DFT results

formula; system; functional; remark; valence band maximum below the vacuum level [eV]
LiBiBr4; sheet, +0.5% in-plane biaxial strain; HSE06; -; 7.6
PbPS3; sheet, +1% in-plane biaxial strain; PBEsol; -; 6.3
ordered ZrSe1.5S1.5; sheet, +2% in-plane biaxial strain; PBE; doubtful; 5.4
ZnSnBr6; sheet, +4% in-plane biaxial strain; r2SCAN; -; 7.6
Mo4S6TeSe; sheet, +1.5% in-plane biaxial strain; PBE; doubtful; 5.9
SnCdTe2; sheet; rSCAN; doubtful; 5.3
Sb2SeTe2; sheet, +1.2% in-plane biaxial strain; PBE; -; 5.1
Ga3As2N; sheet, on the lattice of Ga3P2N; HSE03; -; 4.9
MoS2; sheet; PBE; -; 5.9
GaTe; sheet; LDA; -; 5.1
Ge2PBr; sheet, uniaxial strain ε_xx = +1.2%, x ∥ shortest lattice vector; SCAN; -; 5.7
BiAsN2F2; sheet; HSE06+D3(BJ); -; 6.7
GeTe; sheet; PBE+SOC; -; 3.9
MnBi2Te4; sheet; SCAN; -; 4.8
ordered W0.5Mo0.5S2; sheet; MS2; -; 6.0
Al4N3Cl3; sheet; HSE06@PBE; doubtful; 7.2
HfSe2; sheet, uniaxial ΔL/L_0 = +2.4% along the in-plane direction orthogonal to a shortest lattice vector; PBEsol; -; 5.5
ordered SiAs0.5P0.5; sheet, +1% in-plane biaxial strain; AM05; -; 5.4
HgGeBr5Cl; sheet; PBE+D3; doubtful; 6.8
InTe; sheet; LAK; -; 5.6
CdSnO2; sheet; PBE; doubtful; 5.1
Bi3AsSe3Te3; sheet; WC; -; 5.4
WS2; sheet, +3% in-plane biaxial strain; PBE; -; 5.5
Ge2BiSb3Te8; sheet, +1.5% in-plane biaxial strain; r2SCAN; doubtful; 4.8
CdF2; sheet, +0.8% uniaxial strain along a shortest lattice vector; r2SCAN; -; 9.1
GeSb2Se4; sheet; PBE; doubtful; 4.9
PtSe2; sheet; HSEsol; -; 6.3
ordered In0.5Ga0.5Se; sheet, with the lattice vectors of InGaS2; PBEsol; doubtful; 5.3
GeBi2S2Te2; sheet; PBE; -; 5.1
LiBiCl4; sheet; r2SCAN; -; 7.7
SnPtS2Se2; sheet, uniaxial ΔL/L_0 = +2% along the in-plane direction orthogonal to a shortest lattice vector; r2SCAN; doubtful; 5.7
GeSb2Te4; sheet; PBE; doubtful; 5.0